Simulation summary

Cu2TeSe2 [C2/m]
functional: r²SCAN+rVV10
spectral bandwidth of optical hyperbolicity: 0.64 eV
chroma in the L*a*b* color space: 2
L*: 78.8
red–green coordinate a*: -1
b* color value (+ yellow, − blue): 1
plasma energy (minimum over polarisation directions): 2.61 eV

Cu5Sn2Te7 [C2]
functional: r²SCAN
spectral bandwidth of optical hyperbolicity: 0.00 eV
chroma in the L*a*b* color space: 4
L*: 59.9
red–green coordinate a*: 2
b* color value (+ yellow, − blue): -4
plasma energy (minimum over polarisation directions): 2.05 eV

Sc2N [R-3m]
functional: r²SCAN
spectral bandwidth of optical hyperbolicity: 0.00 eV
chroma in the L*a*b* color space: 20
L*: 70
red–green coordinate a*: 2
b* color value (+ yellow, − blue): 20
plasma energy (minimum over polarisation directions): 2.03 eV

MgZrBi [P4/nmm]
functional: r²SCAN
spectral bandwidth of optical hyperbolicity: 0.34 eV
chroma in the L*a*b* color space: 4
L*: 75.2
red–green coordinate a*: 1
b* color value (+ yellow, − blue): -3
plasma energy (minimum over polarisation directions): 0.67 eV

La2Te [I4/mmm]
functional: r²SCAN+rVV10
spectral bandwidth of optical hyperbolicity: 0.00 eV
chroma in the L*a*b* color space: 19
L*: 79
red–green coordinate a*: -3
b* color value (+ yellow, − blue): 19
plasma energy (minimum over polarisation directions): 2.14 eV

HfTa3C2 [P-3m1]
functional: r²SCAN
spectral bandwidth of optical hyperbolicity: 0.00 eV
chroma in the L*a*b* color space: 3
L*: 74.2
red–green coordinate a*: 1
b* color value (+ yellow, − blue): 3
plasma energy (minimum over polarisation directions): 2.83 eV

TiNb3N4 [Pm-3m]
functional: r²SCAN
spectral bandwidth of optical hyperbolicity: 0.00 eV
chroma in the L*a*b* color space: 7
L*: 96
red–green coordinate a*: -2
b* color value (+ yellow, − blue): 7
plasma energy (minimum over polarisation directions): 9.75 eV

Er6Ni2Ga [Immm]
functional: r²SCAN
spectral bandwidth of optical hyperbolicity: 0.00 eV
chroma in the L*a*b* color space: 5
L*: 79
red–green coordinate a*: 0.00
b* color value (+ yellow, − blue): 5
plasma energy (minimum over polarisation directions): 1.63 eV

ScTiB4 [P6/mmm]
functional: r²SCAN+rVV10
spectral bandwidth of optical hyperbolicity: 0.00 eV
chroma in the L*a*b* color space: 3
L*: 74
red–green coordinate a*: -1
b* color value (+ yellow, − blue): -3
plasma energy (minimum over polarisation directions): 5.14 eV

Bi3PTe2 [C2/c]
functional: r²SCAN+rVV10
spectral bandwidth of optical hyperbolicity: 0.00 eV
chroma in the L*a*b* color space: 0.0
L*: 92
red–green coordinate a*: 0.00
b* color value (+ yellow, − blue): 0.0
plasma energy (minimum over polarisation directions): 3.98 eV

CdSnSb2 [I-42d]
functional: r²SCAN+rVV10
spectral bandwidth of optical hyperbolicity: 0.00 eV
chroma in the L*a*b* color space: 5
L*: 67.6
red–green coordinate a*: 1
b* color value (+ yellow, − blue): -5
solar absorption efficiency of a flat surface: 58 %

Y3Ni4Ga4 [Immm]
functional: r²SCAN
spectral bandwidth of optical hyperbolicity: 0.00 eV
chroma in the L*a*b* color space: 7
L*: 79
red–green coordinate a*: 0.00
b* color value (+ yellow, − blue): 7
plasma energy (minimum over polarisation directions): 2.78 eV

MnPd2As [Fm-3m]
functional: r²SCAN
spectral bandwidth of optical hyperbolicity: 0.00 eV
chroma in the L*a*b* color space: 2.7
L*: 75
red–green coordinate a*: -3
b* color value (+ yellow, − blue): 1
plasma energy (minimum over polarisation directions): 5.11 eV

AuIrTe4 [P2/m]
functional: r²SCAN
spectral bandwidth of optical hyperbolicity: 0.00 eV
chroma in the L*a*b* color space: 5.3
L*: 78
red–green coordinate a*: -2
b* color value (+ yellow, − blue): 5
solar absorption efficiency of a flat surface: 48 %

V2GeC MAX phase
functional: r²SCAN
spectral bandwidth of optical hyperbolicity: 0.00 eV
chroma in the L*a*b* color space: 7
L*: 76.3
red–green coordinate a*: 4
b* color value (+ yellow, − blue): 6
plasma energy (minimum over polarisation directions): 4.02 eV

Ho2Mg [Cmcm]
functional: r²SCAN+rVV10
spectral bandwidth of optical hyperbolicity: 0.00 eV
chroma in the L*a*b* color space: 3
L*: 80
red–green coordinate a*: -2
b* color value (+ yellow, − blue): -2
plasma energy (minimum over polarisation directions): 2.36 eV